First-principles data

crystal & system & functional & remark & result \\
\hline
slab model of the orthorhombic Pca21 ZrO2 (001) surface (free-standing, 6 cation layers) & bulk polarization along c, both surfaces with 2 H2O adsorbed apiece per 27 Å² cell, surface polarity assigned as cleaved & r2SCAN+rVV10 & not checked against measurements; the film left that phase as it relaxed, and what it became depends on the search & mean bond length in cation layer 1 (counted from the polarization's positive face) 2.138 Å; mean bond length in cation layer 2 (counted from the polarization's positive face) 2.131 Å; mean bond length in cation layer 3 (counted from the polarization's positive face) 2.128 Å; mean bond length in cation layer 4 (counted from the polarization's positive face) 2.128 Å; mean bond length in cation layer 5 (counted from the polarization's positive face) 2.130 Å; mean bond length in cation layer 6 (counted from the polarization's positive face) 2.138 Å \\
free-standing Hf0.5Zr0.5O2 slab (parent phase: monoclinic P21/c, orientation: (-101), cation layers: 8) & Hf and Zr occupying alternate planes, O adatoms in a peroxide configuration, 1 per side per 35 Å² surface cell & r2SCAN+rVV10 & not checked against measurements & mean bond length in cation layer 1 (counted from the face with the higher vacuum level) 2.085 Å; mean bond length in cation layer 2 (counted from the face with the higher vacuum level) 2.133 Å; mean bond length in cation layer 3 (counted from the face with the higher vacuum level) 2.136 Å; mean bond length in cation layer 4 (counted from the face with the higher vacuum level) 2.133 Å; mean bond length in cation layer 5 (counted from the face with the higher vacuum level) 2.133 Å; mean bond length in cation layer 6 (counted from the face with the higher vacuum level) 2.138 Å \\